DFT results

4-atom Cu cluster on Ru(0001), with a full layer of H in fcc hollows, most favorable lying-down configuration by r2SCAN+rVV10 → minimum Cu–Cu distance within the cluster 2.43 Å, distance to the nearest surface H atom 1.88 Å, overall charge state of the cluster from Bader charge analysis 0.81 e, Σm_Hirshfeld over the cluster atoms (spin only) 0.0 μ_B, cluster–support adhesion energy, E_adh (gas-phase cluster fixed in the adsorbed geometry as reference, positive for binding) 6.42 eV
Cu5 cluster on a (101)-oriented α-cristobalite SiO2 substrate with NH2 at an areal density of 4.9 nm⁻², most favorable lying-down configuration by r2SCAN+rVV10 (remark: may include a change of the surface itself; the surface is metastable, as it has a lower form; the flat form isn't level) → minimum Cu–Cu distance within the cluster 2.29 Å, distance to the nearest surface N atom 2.01 Å, overall charge state of the cluster from Bader charge analysis -0.09 e, Σm_Hirshfeld over the cluster atoms (spin only) 0.9 μ_B, cluster–support adhesion energy, E_adh (gas-phase cluster fixed in the adsorbed geometry as reference, positive for binding) 2.24 eV
AlN(10-10)-supported Cu_5 cluster (bare support), most favorable lying-down configuration by r2SCAN+rVV10 → minimum Cu–Cu distance within the cluster 2.34 Å, distance to the nearest surface N atom 1.91 Å, overall charge state of the cluster from Bader charge analysis -0.45 e, Σm_Hirshfeld over the cluster atoms (spin only) 0.4 μ_B, cluster–support adhesion energy, E_adh (gas-phase cluster fixed in the adsorbed geometry as reference, positive for binding) 7.38 eV
Cu_5 cluster adsorbed on a freestanding MoS2 monolayer with a top-side S vacancy concentration of 1/16, energetically best mounded or standing shape by r2SCAN+rVV10 → minimum Cu–Cu distance within the cluster 2.32 Å, distance to the nearest surface S atom 2.18 Å, overall charge state of the cluster from Bader charge analysis 0.77 e, Σm_Hirshfeld over the cluster atoms (spin only) 0.2 μ_B, cluster–support adhesion energy, E_adh (gas-phase cluster fixed in the adsorbed geometry as reference, positive for binding) 5.82 eV
a 4-atom Cu cluster on bare α-MoO3(010), lowest flat-lying form by r2SCAN+rVV10 (remark: may include a change of the surface itself) → minimum Cu–Cu distance within the cluster 2.58 Å, distance to the nearest surface O atom 1.82 Å, overall charge state of the cluster from Bader charge analysis 2.84 e, Σm_Hirshfeld over the cluster atoms (spin only) 0.0 μ_B, cluster–support adhesion energy, E_adh (gas-phase cluster fixed in the adsorbed geometry as reference, positive for binding) 7.34 eV
5-atom Cu cluster on the Ta(110) surface, energetically best mounded or standing shape by r2SCAN+rVV10 → minimum Cu–Cu distance within the cluster 2.35 Å, distance to the nearest surface Ta atom 2.55 Å, overall charge state of the cluster from Bader charge analysis -1.61 e, Σm_Hirshfeld over the cluster atoms (spin only) 0.0 μ_B, cluster–support adhesion energy, E_adh (gas-phase cluster fixed in the adsorbed geometry as reference, positive for binding) 11.51 eV
ZrN(100)-supported Cu_4 cluster (bare support), most favorable lying-down configuration by r2SCAN+rVV10 (remark: the flat form isn't level) → minimum Cu–Cu distance within the cluster 2.34 Å, distance to the nearest surface N atom 1.94 Å, overall charge state of the cluster from Bader charge analysis -1.22 e, Σm_Hirshfeld over the cluster atoms (spin only) 0.0 μ_B, cluster–support adhesion energy, E_adh (gas-phase cluster fixed in the adsorbed geometry as reference, positive for binding) 6.36 eV
a 3-atom Cu cluster on bare α-Al2O3(0001), lowest flat-lying form by r2SCAN+rVV10 (remark: the flat form isn't level) → minimum Cu–Cu distance within the cluster 2.28 Å, distance to the nearest surface O atom 2.02 Å, overall charge state of the cluster from Bader charge analysis -0.02 e, Σm_Hirshfeld over the cluster atoms (spin only) 0.6 μ_B, cluster–support adhesion energy, E_adh (gas-phase cluster fixed in the adsorbed geometry as reference, positive for binding) 3.38 eV